DFT results

According to r²SCAN+U, La2MnFeO6 in C2/m has an electron effective mass along the b axis of 1.1 m_e and an electron effective mass along [001] of 1.8 m_e. According to r²SCAN+U, monoclinic V11NiSr2O22 in Pm, no. 6 has a hole effective density of states (Nv) at 300 K of 3.7e+20 cm^-3, an energy separation to the next valence band of the same spin of 0.00 eV and an energy distance to the opposite-spin VBM of 0.06 eV. According to r2SCAN meta-GGA, Ca3Ag3AsP2 in P-62m has a 4d-projected electron count per Ag site in the occupied bands of 9.9, an occupied Ag 4d band centre relative to EF of -5.39 eV, a 4s-projected electron count per As site in the occupied bands of 1.8, an occupied As 4s band centre relative to EF of -11.46 eV, a 4p-projected electron count per As site in the occupied bands of 4.6 and an occupied As 4p band centre relative to EF of -3.24 eV. According to r²SCAN+U+rVV10, (NH4)2Co(SO4)2·6H2O Tutton salt has a magnetic moment per atom of 0.08 μB per atom. According to r2SCAN meta-GGA, orthorhombic VTi5N3 in Cmmm, no. 65 has a logarithmic volume derivative of the magnetic moment of 5.34 and a modulus of hydrostatic compression of 216 GPa. According to r2SCAN meta-GGA, orthorhombic Au2Na4SbAs in Amm2, no. 38 has a dNN(Au–As) of 2.51 Å, a dNN(Au–Sb) of 2.68 Å, a dNN(Na–As) of 3.05 Å and a dNN(Na–Sb) of 3.09 Å. At the r2SCAN meta-GGA level, hexagonal Co2Mg in P6_3/mmc, no. 194 shows an E_form of 0.02 eV atom⁻¹. According to r²SCAN+rVV10, Ag2GeSbTe4 in P2/m has a plasma frequency of 4.28 eV, a root mean square (RMS) electron velocity on the Fermi surface of 8.43 ×10⁵ m/s, a ρλ of 23.2 ×10⁻¹⁶ Ω m², an ωp,min of 3.96 eV, a Drude plasma energy (maximum over directions) of 4.49 eV and a product of resistivity and electron mean free path along the most favourable axis of 21.5 ×10⁻¹⁶ Ω m². At the r²SCAN+U level, tetragonal Mo2WO6 in P4_2/mnm, no. 136 shows a compression modulus of 219 GPa. According to r2SCAN meta-GGA, orthorhombic Sn2Hf5 in Cmcm, no. 63 has a resistivity × MFP, worst axis of 83.5 ×10⁻¹⁶ Ω m². According to r²SCAN+rVV10, monoclinic TiCr2Te4 in C2/m, no. 12 has a logarithmic volume derivative of the magnetic moment of 0.41 and a modulus of hydrostatic compression of 57.7 GPa. According to HSE06 hybrid DFT, tetragonal SnPbCa4 in P4/mmm, no. 123 has a calculated smallest direct gap of 1.13 eV, a calculated band gap including spin-orbit coupling of 0.64 eV and a calculated minimum direct band gap with spin-orbit coupling of 0.82 eV.